Simulation summary

| compound | space group | method | remark | result |
|---|---|---|---|---|
| C3Ge2Si | Imm2 | r2SCAN | - | hole mass (harmonic mean over directions) 0.307 m_e |
| Tl2LiYI6 | Fm-3m | WC | doubtful | hole mass (harmonic mean over directions) 0.846 m_e |
| Mg2CdZn3Te6 | P3m1 | HLE17 | - | hole mass (harmonic mean over directions) 0.483 m_e |
| Bi2Sb2SSeTe4 | Cm | rVV10 | doubtful: the gap is so narrow that the bands may be inverted | hole mass (harmonic mean over directions) 0.139 m_e |
| Mg2KGaS4 | I-42m | PBEsol | doubtful | hole mass (harmonic mean over directions) 1.118 m_e |
| Ba4Sb3AsO14 | C2/m | r2SCAN+D3(BJ) | - | hole mass (harmonic mean over directions) 1.554 m_e |
| Cs2NaTaTe4 | I-42m | TM | - | hole mass (harmonic mean over directions) 0.797 m_e |
| Sr2CaF6 | Immm | r2SCAN | doubtful | hole mass (harmonic mean over directions) 2.521 m_e |
| K2CdSiTe4 | I-42m | HLE17 | doubtful | hole mass (harmonic mean over directions) 1.328 m_e |
| SrTiCl6 | R-3m | PBEsol | doubtful | hole mass (harmonic mean over directions) 4.205 m_e |
| double perovskite LiLa2NbO6 | - | r2SCAN | doubtful | hole mass (harmonic mean over directions) 2.430 m_e |
| CsRb2TaTe4 | I-42m | optB88-vdW | - | hole mass (harmonic mean over directions) 0.837 m_e |
| Ba2AlGa3O8 | P1 | HSE06 | - | hole mass (harmonic mean over directions) 1.784 m_e; shear modulus (Hill average) 33.78 GPa; Young's modulus (Hill average) 88.43 GPa; highest zone-centre vibration of the computed cell 867.9 cm⁻¹; energy of mixing from BaAl2O4 and BaGa2O4 in the Ama2 structure 2.522 meV/atom; Poisson's ratio (Hill average) 0.309 |
| InSc3SeTe5 | R3m | rev-vdW-DF2 | doubtful: the gap is so narrow that the bands may be inverted | hole mass (harmonic mean over directions) 0.255 m_e |
| BaCaCdSe3 | Cmcm | TASK | - | hole mass (harmonic mean over directions) 0.607 m_e |
| Hg3PbSe4 | P-43m | HSE06 | - | hole mass (harmonic mean over directions) 1.333 m_e; energy of mixing from HgSe and PbSe in the F-43m structure 28.83 meV/atom |